Calculated properties

| Crystal | System | Method | Remark | Average site energy over all O sites, referenced to the lowest-energy configuration found, q = +1 [eV] | SD of the energy over all O sites, q = +1 [eV] |
|---|---|---|---|---|---|
| H_i in amorphous InGaZnO<sub>4</sub> | simulation cell of 168 atoms, sample ID 7 | r2SCAN | a learned potential made the glass; not checked against measurements | 0.82 | 0.39 |